Computed values

RPBE//rev-vdW-DF2 run on N adlayer on the Si-terminated NiSi₂(111) surface, in-plane cell area 1.15 nm² (remark: not checked against measurements) finished: mean formation energy per adsorbate (0.9 per nm², against N2(g)) = 0.87 eV
DD-PBE0 on HSE06 geometries run on disilicon dinitride oxide (Si₂N₂O) [Cmc2₁, #36], aluminum at the silicon position, charge +1, spin 1, about C1 symmetry, nucleus: Si with 1 O at 1.60 Å and 3 N at 1.70 to 1.77 Å, 1.77 Å from the atom with the most spin, mean of 2 alike finished: net spin on the atom (in its Voronoi cell) = -0.004 electrons
scalar-relativistic r2SCAN run on free pair of neutral manganese and tungsten atoms, lowest state identified, atoms colliding head-on, vs. initial relative kinetic energy (remark: not checked against measurements) finished: distance of closest approach (at 300 eV) = 0.838 Å, distance of closest approach (at 1000 eV) = 0.634 Å, distance of closest approach (at 3000 eV) = 0.4586 Å
LAK on r2SCAN geometries run on InGaZnO₄ (amorphous), Ga atom (bonded to 4 O and 1 H; to 4 O without the defect; 1.75 Å from the defect) at an O vacancy holding two H (charge 0; as two H on metals; the missing O was bonded to 2 Ga and 1 Zn; nearest metals Ga at 1.9 Å, Zn at 2.1 Å, Ga at 2.5 Å, Ga at 3.1 Å and Zn at 3.4 Å) (remark: such values missed their lab check; a learned potential made the glass; the sign means little, as η is near 1) finished: quadrupole coupling C_Q of ⁷¹Ga = 17.7 MHz
optB88-vdW//rev-vdW-DF2 run on SiHN(CH₃)₂* on Si-terminated NbSi₂(10-12) (remark: the same calculation in rev-vdW-DF2 missed its lab check) finished: formation energy (against CH4(g), NH3(g), SiH4(g) and H2(g)) = 0.30 eV
ωB97M-V//ωB97X-D3(BJ) run on gaseous FeF2(CO), name: carbonyldifluoroiron (remark: not checked against measurements) finished: vertical ionization energy = 10.22 eV, adiabatic ionization energy = 9.98 eV
PBEsol on rescaled r2SCAN geometries run on titanium(III) nitride (TiN) [Fm-3m, #225], suspended 0.94 nm diameter [111]-oriented nanowire, longitudinal transport at 300 K, one 54-atom Ti₂₇N₂₇ unit per period (remark: not checked against measurements; functionals differ widely on its moments; the k-mesh may miscount a channel) finished: ballistic conductance = 2.38 G₀, ballistic conductance per cross-sectional area = 0.267 ×10¹⁵ S/m², ratio to the bulk's ballistic conductance per area = 0.201, ratio to the bulk's conductivity (at the same constant relaxation time) = 0.0430, share of the ballistic conductance in the majority spin channel = 40 %
ωB97X-D3(BJ) run on gaseous TaCl4(NHMe)⁻, doublet, anion of: tetrachloro(methylamido)tantalum finished: shortest Ta-Cl distance (center to ligand) = 2.361 Å, longest Ta-Cl distance (center to ligand) = 2.435 Å, Ta-N distance = 1.960 Å, smallest Cl-Ta-Cl angle = 90 degrees, largest Cl-Ta-Cl angle = 179 degrees, smallest Cl-Ta-N angle = 86 degrees
r2SCAN-D4//ωB97X-D3(BJ) run on gas-phase electron–MoF₅Cl collision process yielding the MoF₅⁺ fragment ion, a neutral Cl atom and 2 free electrons (remark: not checked against measurements) finished: thermochemical threshold energy at 0 K = 12.20 eV
r2SCAN + T-matrix and Boltzmann transport run on wurtzite zinc monoxide [P6₃mc, #186], lithium interstitial defect, defects of charge +1 at 1 × 10²⁰ cm⁻³, no scattering by free electrons or holes (remark: this method missed its lab check on dopants that give free carriers; the defect's scattering is probably a little low; the longest shear waves are probably too slow) finished: mean phonon-defect scattering rate (0.5 THz) = 0.016 ns⁻¹, mean phonon-defect scattering rate (1 THz) = 0.26 ns⁻¹
PBEsol (partly with r2SCAN force constants) + T-matrix and Boltzmann transport run on rutile germanium oxide, antimony at the germanium position, q = +1, defect density 1×10²⁰ cm⁻³, without phonon-carrier scattering, orientational average (remark: the same calculation in r2SCAN missed its lab check on dopants that give free carriers; the defect's scattering is probably a little low) finished: lattice thermal conductivity at 300 K (with only the defect's force-constant change) = 43.0 W/(m K)
LAK on r2SCAN geometries run on amorphous indium-gallium oxide (3:1 In:Ga), In atom (bonded to 5 O at 2.08 to 2.20 Å), defect-free, melt-quenched sample 3 (remark: such values missed their lab check, which had only other elements; a learned potential made the glass) finished: quadrupole coupling C_Q of ¹¹⁵In = -181 MHz
CCSD(T)//ωB97X-D3(BJ) run on gas-phase dissociative electron attachment e⁻ + SiMe(NMe2)2 → Si(NMe2)2 + CH3⁻ (remark: not checked against measurements) finished: thermochemical threshold energy at 0 K = 1.64 eV
optB88-vdW//rev-vdW-DF2 run on the reaction cyclo[CH(Si)CHCHCHCH]* → (Cp)* + Si* on Si-terminated TiSi(210) (axes b < c < a) (remark: not checked against measurements) finished: reaction energy (each species adsorbed separately) = -0.69 eV
PBEsol on r2SCAN+rVV10 geometries run on slab model of the orthorhombic Pbcn ZrO₂ (100) surface (free-standing, 6 cation layers), top and bottom surfaces each with 1 H₂O added per 29 Å², Miller indices of the 5.0 × 5.6 × 5.2 Å cell (remark: not checked against measurements; the Pbcn crystal isn't quite a minimum; sensitive to the arrangement of H) finished: magnitude of the difference between its faces' vacuum levels = 0.00 eV
r2SCAN+rVV10 run on wurtzite AlN alloyed with Sr and Ti at 25% and 25% of the cation sites, respectively, fully relaxed, single Al₂₄Sr₁₂Ti₁₂N₄₈ SQS (remark: this method missed its lab check) finished: optical permittivity perpendicular to c = 5.73, optical permittivity along c = 5.76